First-principles data

formula; symmetry; case; method; remark; result
dissociation of adsorbed Ni(CH2CHCH2)2 into Ni(CH2CHCH2)(CH2CHCH)* and H* on Ni-terminated δ-Ni2Si(100) (lattice parameters b < a < c) bearing 13.4 Si atoms per nm²; -; A = 1.05 nm²; r²SCAN+rVV10//rev-vdW-DF2; "the same calculation in rev-vdW-DF2 missed its lab check on clean surfaces' barriers; the surface itself rearranges; it binds differently on the clean surface"; ΔEa,app (covered − clean), with gas-phase reference states 0.51 eV
monoclinic Ga2O3; -; Ge–O defect pair (Ge_Ga–O_i), charge 0, spin 1/2, on the Ga site with 4 O at a mean 1.84 Å, about C1 symmetry, nucleus: Ga with 4 O at 1.83 to 1.86 Å, 2.64 Å from the atom with the most spin; PBEsol on HSE06 geometries; this charge is never the stable one; "nuclear quadrupole coupling constant (NQCC) of gallium-69 24.9 MHz; N↑ − N↓ in the atom's Voronoi cell -0.003 electrons"
surface-hydroxylated anatase TiO2(001) (4.7 OH_t/nm²); -; "N atom (in C2H8N, which has no bond to the surface; bonded to 2 H and 2 C; donating 2 H bonds to O) of reacted HNMe2 (turned into C2H8N (with H from the slab, with no bond to the surface)), θ = 0.78 nm⁻²"; r²SCAN ΔSCF on r²SCAN+rVV10 geometries; "not checked against measurements; the real surface's full reconstruction is left out; other products may be lower"; "ΔBE(N 1s) relative to N bonded to H and 2 C in gas-phase HNMe2 2.24 eV; initial-state part of the N 1s shift (relative to N bonded to H and 2 C in gaseous HNMe2) 3.74 eV; final-state (screening) part of the N 1s shift (relative to N bonded to H and 2 C in gaseous HNMe2) -1.50 eV"
N diffusion along the coincidence interface of Rh(111) with bcc Ta(110); -; heterointerface cell of 6:5 surface cells at 19.5°, Ta lattice strained to fit by -0.4% and -2.4%; DFT-PBEsol; "the same calculation in r2SCAN missed its lab check; an idealized interface; the defect probably lies lower away from the interface; a lower state lies just beyond the searched zone"; relative stability of the N interstitial (energy above the lowest-energy N state there) 0.00 eV
reaction Al(CH2CHCH2)(N(CH3)2)* → Al(N(CH3)2)* + CH2CHCH2* on Al-terminated NiAl(100); -; -; r²SCAN+rVV10//rev-vdW-DF2; the same calculation in rev-vdW-DF2 missed its lab check; forward barrier Ea,fwd, referenced to the adsorbed reactant 0.92 eV
amorphous In-Ga-Zn oxide (In:Ga:Zn = 10:1:1); -; "In atom (bonded to 5 O; to 6 O without the defect; 2.83 Å from the defect) at an O vacancy holding one H (charge +1; as H on metal; the missing O was bonded to 3 In and 1 Ga; nearest metals Ga at 1.9 Å, In at 2.3 Å, In at 2.5 Å, In at 2.8 Å and In at 3.5 Å)"; LAK on r²SCAN geometries; "such values missed their lab check, which had only other elements; a learned potential made the glass"; C_Q (e²qQ/h) of ¹¹⁵In 259 MHz
a-SiO2 (4.1 OH/nm²); -; "band of the Si-O stretch of OH bonded to Si (the lower in wavenumber of 2 such; 2 modes per cell) at the reacting site after the step O-H* + Si(nPr)(OMe)3 → O-Si(OMe)3* + C3H8, simulation cell of 1.5 nm²"; r²SCAN+rVV10; "one small patch, and a learned potential made the glass; the product may have lower forms"; "average length of the stretching bonds 1.624 Å; bond-parallel Cartesian force constant k∥ between the two bonded atoms 26.4 eV/Å²; portion of the band attributable to the stated motion 61 %"
AlN; P6_3mc; Si substituting for Al at an undissociated basal screw dislocation, Burgers vector 1/3⟨11-20⟩, line along ⟨11-20⟩, core structure: shuffle set, in the middle of a six-membered ring, one defect per 12.4 Å of line; DFT-r2SCAN; this method missed its lab check in Si; "binding energy to the dislocation (positive = attractive) at a Fermi level 0.28 eV above the VBM 0.13 eV; binding energy to the dislocation (positive = attractive) at a Fermi level 4.6 eV above the VBM 2.44 eV"
Al3Ni2; P-3m1; Sb impurity, element-rich limits at μi = μi(pure element) or where a vacancy formation energy reaches zero, other compounds neglected; optB86b-vdW on r²SCAN geometries; "the same calculation in r2SCAN missed its lab check; may not be converged with the cell's size; this route is in doubt"; "equilibrium Ea for Ni-vacancy-assisted diffusion from the ground-state site, Ni-rich 6.68 eV; activation energy for Ni-vacancy-mediated diffusion at equilibrium under Al-rich conditions, referenced to the most stable site 2.56 eV"
a Si vacancy near the interface of Si4O5N2 on Si(001); -; 1.0 Å into the Si from interface 1; DFT-HSE06; "one site in one model; shallow levels aren't counted"; "ground-state charge state in the p-type limit (EF at the Si VBM) 1 e; most stable charge state for a Fermi level at the Si conduction-band edge 0.00 e"
F diffusion along the coincidence interface of Cu(111) with N-terminated WC-type TaN(0001); -; matched at 4:3 surface cells, rotated by 30°, TaN strained by -0.6% and -0.6%; RPBE; "the same calculation in r2SCAN missed its lab check; an idealized interface"; "Q along [-101] (formation + migration) 0.71 eV; Q along [1-21] (formation + migration) 0.71 eV"
zinc-blende GaAs; -; Cr at the Ga position, neutral defect with 3 unpaired electrons; DFT-HSE06; "rough, as its electronic state depends on the k-points; rough, as an atom is too loosely held to be harmonic"; "on-site spring constant k_min of chromium in the most compliant direction 9.1 eV/Å²; middle eigenvalue of the on-site force-constant matrix of Cr 9.1 eV/Å²; on-site force constant of Cr along the stiffest direction 10.4 eV/Å²"
HfO2(-111) (monoclinic, hydroxylated, 2.3 terminal OH nm⁻² + 2.3 bridging OH nm⁻²); -; "W atom (in Cl5W; bonded to 5 Cl, and to O of the surface) of reacted WCl6 (split into Cl5W (on Hf and O) and Cl (on Hf)), θ = 0.76 nm⁻²"; r²SCAN ΔSCF on r²SCAN+rVV10 geometries; "its lab check passed, but had no case like this; its calibration, in a metal, may not carry over; other products may be lower; less sure, as electrons probably drifted into a level that the hole pulls down; functionals disagree widely; less sure for a transition metal in a compound"; EB(W 4f7/2) (adsorbate-free surface E_vac = 0, calibrated to one experimental line) 41.03 eV
H on an interstitial site of the Al-terminated θ-CuAl2(001) / N-terminated WC-type TaN(0001) coincidence interface; -; 1 solute per 1.08 nm², 3:15 surface unit cell match, twist angle 15°, TaN strain 0.1% and -3.7%; DFT-PBEsol; "the same calculation in r2SCAN missed its lab check; an idealized interface, with no sites tried inside the TaN; the fracture surfaces are metastable; the conductor would break within itself first"; effect of solute on work of separation, per solute atom, Rice-Wang (positive = cohesion-enhancing, negative = embrittling), TaN-side fracture surface carrying the solute -1.15 eV
bare Ru(10-10); -; recoil ejection of Ru from the surface, kick along the outward normal to the Ru atom, which has 10 Ru-Ru bonds to the surface and lies 0.68 Å below the highest atom, 0.92 nm² cell at 0 K, one trajectory after a recoil of 8.884 eV; r²SCAN molecular dynamics; -; "Ru height change z(109.38 fs) − z(0) 3.51 Å; Ru height change z(139.52 fs) − z(0) 4.04 Å; Ru height change z(175.38 fs) − z(0) 4.52 Å; Ru height change z(223.38 fs) − z(0) 5.03 Å"
CH3C(C)CH3(ads) → CH3C(C)CH2(ads) + H(ads) on Al-terminated D023-ZrAl3(110); -; -; optB88-vdW//rev-vdW-DF2; the same calculation in rev-vdW-DF2 missed its lab check; forward barrier Ea,fwd, referenced to the adsorbed reactant 1.29 eV